Relaxed structures from a DFT study of Na on Ca's site next to interstitial H in CaF2 (Fm-3m)

They can include metastable forms, forms that only their symmetry keeps from distorting, and reference structures, such as a clean host or a free molecule. Many lattices were held, and may come from another functional. Learned potentials proposed many of the starting structures, and made any amorphous part.

A supercell with the defect (23 Ca, 48 F, 1 H and 1 Na atoms), relaxed in r2SCAN:
73
Lattice="2.7193 5.4386 8.1578 -5.4386 -2.7193 8.1578 10.8771 -2.7193 2.7193" pbc="T T T"
Na 2.45 0.014 2.458
H 3.986 0.009 3.992
F -1.372 -1.37 4.063
F 1.334 -1.408 4.094
F 6.74 -1.359 4.125
F 9.458 -1.373 4.078
F 4.047 -1.12 4.063
F 4.06 1.136 4.055
F 1.344 1.401 4.081
Ca 8.165 -2.75 5.434
Ca 0.029 -0.01 5.401
Ca 2.671 2.715 5.436
Ca 2.661 -2.708 5.456
Ca 5.619 -0.002 5.626
F -1.359 -1.373 6.77
F 1.371 -1.354 6.827
F 4.121 -1.362 6.766
F 9.519 -1.367 6.79
F 1.384 1.35 6.804
F 4.126 1.357 6.761
F 6.856 -1.397 6.862
F 6.866 1.366 6.866
Ca 5.444 -2.751 8.175
Ca -0.046 -2.711 8.185
Ca -2.718 -0.017 8.156
Ca 2.735 -0.005 8.154
Ca 8.214 -0.016 8.202
Ca 0.004 2.715 8.158
Ca 5.433 2.75 8.181
F -4.188 -1.278 9.406
F 3.983 4.022 9.422
F 1.37 -4.069 9.531
F 4.07 -4.082 9.514
F 6.807 -4.1 9.47
F 1.379 -1.366 9.535
F 4.089 -1.372 9.506
F 6.804 -1.374 9.53
F 9.548 -1.368 9.52
F -1.347 -1.313 9.493
F 1.369 1.348 9.502
F 4.09 1.333 9.507
F 6.812 1.334 9.536
F -1.359 1.386 9.512
F 9.524 1.37 9.517
F 12.221 1.352 9.501
F 6.805 4.045 9.499
F 1.323 4.067 9.51
Ca 0.013 -0.002 10.82
Ca 8.161 2.732 10.832
Ca 2.715 -2.722 10.886
Ca 5.442 0.003 10.875
Ca 2.733 2.726 10.867
F 4.061 -1.369 12.229
F 6.799 -1.29 12.24
F -1.36 1.24 12.212
F 1.364 1.345 12.211
F 4.086 1.336 12.242
F 9.499 1.372 12.215
F 6.789 1.497 12.243
F 1.323 -1.361 12.284
Ca 5.448 -2.728 13.587
Ca 2.731 0.012 13.598
Ca 8.149 0.012 13.583
Ca 0.002 2.693 13.577
F -1.376 1.35 14.91
F 9.503 1.312 14.934
F 1.349 1.352 14.938
F 4.099 -1.357 14.954
F 6.805 -1.329 14.952
F 4.058 1.37 14.966
F 6.781 1.376 14.953
Ca 5.436 0.01 16.304
Ca 8.14 -0.005 19.014

A supercell with the defect (23 Ca, 48 F, 1 H and 1 Na atoms), relaxed in HSE06:
73
Lattice="2.7193 5.4386 8.1578 -5.4386 -2.7193 8.1578 10.8771 -2.7193 2.7193" pbc="T T T"
Na 2.448 0.016 2.457
H 3.99 0.009 3.995
F -1.375 -1.371 4.063
F 1.332 -1.411 4.098
F 6.738 -1.357 4.125
F 9.454 -1.374 4.078
F 4.045 -1.112 4.062
F 4.06 1.13 4.056
F 1.339 1.405 4.085
Ca 8.165 -2.751 5.433
Ca 0.03 -0.01 5.401
Ca 2.671 2.715 5.437
Ca 2.661 -2.707 5.457
Ca 5.623 -0.001 5.631
F -1.356 -1.371 6.77
F 1.373 -1.354 6.829
F 4.125 -1.361 6.764
F 9.519 -1.368 6.79
F 1.389 1.351 6.805
F 4.128 1.355 6.763
F 6.855 -1.399 6.862
F 6.869 1.366 6.869
Ca 5.444 -2.752 8.175
Ca -0.045 -2.711 8.186
Ca -2.717 -0.016 8.156
Ca 2.736 -0.006 8.154
Ca 8.215 -0.017 8.202
Ca 0.004 2.714 8.159
Ca 5.434 2.75 8.181
F -4.191 -1.272 9.404
F 3.979 4.019 9.419
F 1.37 -4.071 9.533
F 4.071 -4.082 9.514
F 6.806 -4.102 9.468
F 1.381 -1.366 9.538
F 4.089 -1.375 9.504
F 6.807 -1.373 9.531
F 9.548 -1.368 9.519
F -1.346 -1.311 9.491
F 1.368 1.346 9.503
F 4.091 1.333 9.508
F 6.81 1.331 9.537
F -1.358 1.388 9.513
F 9.525 1.371 9.515
F 12.219 1.351 9.502
F 6.81 4.043 9.495
F 1.323 4.069 9.51
Ca 0.013 -0.002 10.82
Ca 8.161 2.732 10.831
Ca 2.715 -2.723 10.886
Ca 5.442 0.004 10.875
Ca 2.733 2.726 10.867
F 4.06 -1.368 12.227
F 6.796 -1.287 12.241
F -1.361 1.233 12.211
F 1.365 1.346 12.211
F 4.085 1.333 12.243
F 9.497 1.37 12.214
F 6.789 1.504 12.242
F 1.32 -1.361 12.287
Ca 5.447 -2.728 13.588
Ca 2.731 0.013 13.597
Ca 8.148 0.013 13.582
Ca 0.002 2.692 13.577
F -1.375 1.35 14.908
F 9.504 1.311 14.932
F 1.347 1.35 14.936
F 4.098 -1.359 14.953
F 6.807 -1.325 14.952
F 4.059 1.372 14.966
F 6.779 1.376 14.953
Ca 5.436 0.01 16.304
Ca 8.139 -0.005 19.013

A supercell with the defect (23 Ca, 48 F, 1 H and 1 Na atoms), relaxed in PBEsol:
73
Lattice="2.7193 5.4386 8.1578 -5.4386 -2.7193 8.1578 10.8771 -2.7193 2.7193" pbc="T T T"
Na 2.443 0.018 2.453
H 3.992 0.009 3.998
F -1.378 -1.37 4.061
F 1.322 -1.417 4.106
F 6.742 -1.358 4.124
F 9.455 -1.376 4.078
F 4.048 -1.125 4.065
F 4.065 1.145 4.06
F 1.329 1.412 4.093
Ca 8.165 -2.752 5.432
Ca 0.027 -0.01 5.403
Ca 2.668 2.72 5.441
Ca 2.658 -2.712 5.461
Ca 5.627 -0.003 5.634
F -1.358 -1.372 6.768
F 1.373 -1.354 6.83
F 4.124 -1.361 6.768
F 9.516 -1.367 6.79
F 1.388 1.351 6.808
F 4.129 1.356 6.766
F 6.855 -1.4 6.863
F 6.869 1.365 6.868
Ca 5.444 -2.753 8.176
Ca -0.043 -2.71 8.182
Ca -2.717 -0.013 8.153
Ca 2.738 -0.006 8.155
Ca 8.215 -0.018 8.203
Ca 0.004 2.714 8.16
Ca 5.433 2.748 8.179
F -4.196 -1.263 9.398
F 3.974 4.013 9.414
F 1.373 -4.072 9.532
F 4.072 -4.082 9.514
F 6.806 -4.101 9.467
F 1.384 -1.365 9.538
F 4.091 -1.375 9.507
F 6.807 -1.374 9.531
F 9.548 -1.367 9.519
F -1.338 -1.305 9.481
F 1.368 1.346 9.502
F 4.091 1.332 9.511
F 6.811 1.329 9.537
F -1.357 1.39 9.512
F 9.526 1.37 9.515
F 12.219 1.351 9.502
F 6.819 4.035 9.483
F 1.322 4.068 9.51
Ca 0.016 0.002 10.816
Ca 8.166 2.727 10.827
Ca 2.716 -2.723 10.887
Ca 5.443 0.002 10.875
Ca 2.731 2.724 10.869
F 4.062 -1.369 12.229
F 6.798 -1.286 12.241
F -1.362 1.235 12.209
F 1.365 1.347 12.21
F 4.085 1.33 12.243
F 9.498 1.369 12.213
F 6.79 1.503 12.244
F 1.324 -1.362 12.287
Ca 5.444 -2.724 13.589
Ca 2.731 0.012 13.596
Ca 8.148 0.013 13.582
Ca 0.001 2.693 13.576
F 9.502 1.312 14.932
F -1.376 1.353 14.908
F 1.346 1.351 14.932
F 4.098 -1.357 14.954
F 6.806 -1.324 14.953
F 4.059 1.37 14.965
F 6.778 1.375 14.955
Ca 5.436 0.01 16.303
Ca 8.138 -0.003 19.012

A supercell with the defect (23 Ca, 48 F, 1 H and 1 Na atoms), relaxed in RPBE:
73
Lattice="2.7193 5.4386 8.1578 -5.4386 -2.7193 8.1578 10.8771 -2.7193 2.7193" pbc="T T T"
Na 2.455 0.018 2.464
H 3.989 0.009 3.993
F -1.371 -1.371 4.064
F 1.345 -1.4 4.085
F 6.737 -1.358 4.124
F 9.454 -1.374 4.079
F 4.042 -1.124 4.06
F 4.059 1.143 4.052
F 1.351 1.395 4.073
Ca 8.164 -2.752 5.433
Ca 0.034 -0.011 5.398
Ca 2.673 2.713 5.434
Ca 2.661 -2.705 5.456
Ca 5.624 -0.001 5.632
F -1.356 -1.371 6.771
F 1.369 -1.354 6.827
F 4.123 -1.362 6.763
F 9.523 -1.367 6.79
F 1.387 1.35 6.801
F 4.126 1.358 6.761
F 6.858 -1.404 6.865
F 6.87 1.37 6.871
Ca 5.443 -2.753 8.176
Ca -0.05 -2.71 8.189
Ca -2.717 -0.018 8.157
Ca 2.737 -0.006 8.153
Ca 8.217 -0.018 8.204
Ca 0.005 2.714 8.158
Ca 5.432 2.752 8.184
F -4.19 -1.273 9.404
F 3.981 4.022 9.422
F 1.365 -4.07 9.531
F 4.069 -4.081 9.515
F 6.807 -4.102 9.468
F 1.378 -1.365 9.535
F 4.088 -1.374 9.504
F 6.806 -1.373 9.532
F 9.551 -1.372 9.519
F -1.358 -1.32 9.503
F 1.369 1.347 9.502
F 4.091 1.333 9.508
F 6.81 1.333 9.536
F -1.358 1.386 9.511
F 9.525 1.372 9.517
F 12.22 1.35 9.501
F 1.323 4.068 9.51
F 6.797 4.053 9.508
Ca 0.011 -0.004 10.82
Ca 8.157 2.735 10.832
Ca 2.713 -2.722 10.887
Ca 5.443 0.004 10.876
Ca 2.735 2.727 10.867
F 4.061 -1.367 12.227
F 6.798 -1.288 12.241
F -1.362 1.235 12.209
F 1.365 1.346 12.211
F 4.085 1.336 12.242
F 9.496 1.37 12.213
F 6.788 1.502 12.244
F 1.319 -1.36 12.285
Ca 5.449 -2.729 13.587
Ca 2.732 0.013 13.597
Ca 8.148 0.012 13.582
Ca 0.002 2.691 13.576
F 9.505 1.309 14.933
F -1.375 1.35 14.907
F 1.347 1.351 14.94
F 4.098 -1.36 14.952
F 6.806 -1.328 14.951
F 4.057 1.373 14.967
F 6.78 1.375 14.952
Ca 5.435 0.01 16.303
Ca 8.14 -0.005 19.014
